| Compound | Space group | System | Functional | Remark | Defect formation enthalpy ΔHf [eV] |
|---|---|---|---|---|---|
| Ag5InF8 | I-4 | neutral F interstitial, 28-atom cell, from the pure elements | optB88-vdW | doubtful: it includes the strain energy of another functional's geometry | -0.6 |
| ZnCu₁₄Au | Amm2 | neutral Cu vacancy defect (site 1 of 7), 48-atom supercell, elemental reference states | PET-OMAD-S (machine-learned potential) | - | 1.2 |
| Ir₆Ti₂B | Fm-3m | neutral Ir vacancy defect, 36-atom supercell, elemental reference states | r2SCAN+SOC | doubtful: it includes the strain energy of another functional's geometry | 1.9 |
| Ni₂SrSb₂ | P4/nmm | neutral Ni vacancy defect (5-fold site), 30-atom supercell, elemental reference states | DFT-HSE06 | doubtful: it includes the strain energy of another functional's geometry | 0.5 |
| Pd₃Zr | I4/mmm | neutral Pd vacancy defect (site 2 of 2), 32-atom supercell, Zr-rich conditions | DFT-HSE06 | doubtful: it includes the strain energy of another functional's geometry | 1.2 |
| SbTeBr | C2/m | neutral Te vacancy defect, 36-atom supercell, elemental reference states | r2SCAN+D4+SOC | doubtful: it includes the strain energy of another functional's geometry | 1.2 |
| NiPt₂Ti₃Ge₃ | P3m1 | neutral Ti vacancy defect (next to 6 Ge, 3 Ni and 1 Pt), 36-atom supercell, elemental reference states | DFT-PBEsol | - | 4.6 |
| CuSbF₆ | R-3 | neutral Sb on the Cu site, 32-atom supercell, elemental reference states | SevenNet-0 (machine-learned potential) | - | -1.3 |